DFT results

formula	system	functional	remark	result
surface reaction AlH_ad → Al_ad + H_ad on the Al termination of NiAl(100)	-	RPBE//rev-vdW-DF2	this method puts whole depositions too far uphill	reaction energy for separately adsorbed reactants and products -0.15 eV
monoclinic hafnium oxide	oxygen divacancy, at O sites with 3 Hf neighbors (average 2.08 Å) and 3 Hf neighbors (average 2.08 Å), spin moment 1 μB in the +3 charge state and 0 μB in the +2 charge state	HSE06	the pair isn't bound at some charges; the host also self-traps holes; such energies were too low in their lab check	vertical emission energy for recombination of a valence band hole with the defect in charge state +2 2.44 eV; vertical optical ionization energy, hole to the valence band, initial charge state +3 4.34 eV
HCOOH* → HCOO* + H* step on an Ru(0001) slab with 1.9 chd per nm² already adsorbed	1.59 nm² cell, chd: 1,3-cyclohexadiene	harmonic transition-state theory on RPBE//rev-vdW-DF2	any barrier to entering the layer is left out	log₁₀ of the reaction probability per gas-surface collision at 300 °C, without blocking by the layer -5.5
unsupported (111) nanosheet comprising 6 cationic layers of orthorhombic Pca21-HfO2	polar axis along c, 1×2 supercell (90 Å²) with 2 OH⁻ adsorbed on the positive surface and 2 H⁺ on the negative, 1 Si substituting for Hf in the positive surface's outermost cation layer	one-shot HSE06 on r2SCAN+rVV10 orbitals and geometries	not checked against measurements	silicon doping energy ΔE for film + SiO2 (α-cristobalite) → doped film + HfO2 (monoclinic) 0.626 eV per Si
protonolysis reaction BCl3(g) + CH3SH(g) → BCl2SCH3(g) + HCl(g)	-	PBE0-D3(BJ)//ωB97X-D3(BJ)	-	enthalpy of reaction at 298 K -7.7 kJ/mol
a-InGaO (In:Ga = 1:2)	O atom (bonded to 3 Ga; 2.98 Å from the defect) at interstitial H (charge +1; as a hydroxyl; nearest metals Ga at 2.6 Å, Ga at 2.6 Å, Ga at 2.7 Å, Ga at 3.1 Å and In at 3.3 Å)	r2SCAN	not checked against measurements; a learned potential made the glass; includes a lasting rearrangement of the glass; without the cell's charged background, about 0.2 eV higher per unit of positive charge; with the core hole its sign may differ	O 1s binding energy shift in the initial-state approximation, relative to the O mean in the pristine film 0.38 eV; change in the atom's initial-state O 1s binding energy on introducing the defect 0.09 eV
Ta(NtBu)(NEt2)3 adsorbed on Si(111), with one CH3 on each top Si atom	molecularly adsorbed at 0.65 per nm²	rev-vdW-DF2//r2SCAN+rVV10	not checked against measurements	adsorption energy (negative if bound) -0.74 eV
the reaction HiPr-amd* → iPr-amd* + H* on Al/Cu-terminated θ-CuAl2(101)	HiPr-amd: N,N'-diisopropylacetamidine, iPr-amd: N,N'-diisopropylacetamidinate	harmonic transition-state theory on RPBE//rev-vdW-DF2	-	200 °C forward rate constant, log10(k/s⁻¹) 3.7; 300 °C forward rate constant, log10(k/s⁻¹) 5.3; 400 °C forward rate constant, log10(k/s⁻¹) 6.4; log10 kb (s⁻¹ per site, unit coverages) at 300 °C 4.2; log10 of the probability of reaction per surface impingement from the gas at 300 °C -12.6
(101) surface of α-cristobalite SiO2 with 4.9 Q³ silanols/nm²	band of the rock of NH2 bonded to Hf (mixed with the Hf-N stretch of NH2 bonded to Hf; 2 modes per cell) at the reacting site after the step O-HfBr3* + NH3 → O-HfBr2(NH2)* + HBr (earlier: HfBr4 binds at O-H and loses Br as HBr), slab model with a cell area of 1.6 nm²	HSE06-D3(BJ)	such values missed their lab check in r2SCAN+rVV10; the product may have lower forms; less sure, as it couples to atoms that were held	harmonic freq. (intensity-weighted avg.) 603 1/cm
a-InGaO (In:Ga = 2:1)	O atom (of a hydroxyl; neighbours Ga at 1.92 Å (which has 4 O), Ga at 2.17 Å (5 O), In at 2.37 Å (6 O); H at 0.994 Å; 0.99 Å from the defect) at interstitial H (charge +1; as a hydroxyl; nearest metals Ga at 2.2 Å, Ga at 2.5 Å, In at 2.7 Å, In at 2.8 Å and Ga at 2.8 Å), 1 eV broadening, energies calibrated against the measured ZnO peak	LAK with a full core hole on r2SCAN geometries	not checked against measurements; a learned potential made the glass	maximum cross-section σ_max of the 1st of 2 O K-edge absorption peaks 1.35 Mb; oxygen K-edge photoabsorption cross section at peak 2 of 2 1.33 Mb
amorphous In-Ga-Zn oxide (In:Ga:Zn = 3:2:1)	In atom (bonded to 4 O; to 5 O without the defect; 3.29 Å from the defect) at interstitial H (charge -1; as H on metal; nearest metals Zn at 1.7 Å, In at 2.0 Å, Ga at 3.0 Å, In at 3.3 Å and Zn at 3.4 Å)	r2SCAN	such values missed their lab check, which had only other elements; a learned potential made the glass; usually not the lowest form at this charge; includes a lasting rearrangement of the glass	¹¹⁵In quadrupole coupling C_Q (eQV_zz/h) 298 MHz; ηQ 0.66
monolayer PtSe2 on a polar monolayer of CuBiP2Se6	√3×√3 on 1×1 cells, rotated by 30°, the polar layer strained to fit, as the polar layer's dipole switches from away from PtSe2 to toward it	HSE06-D3(BJ) on r2SCAN+rVV10 geometries	not checked against measurements; probably too large, from the D3 term	change in areal energy density -2.05 meV Å⁻²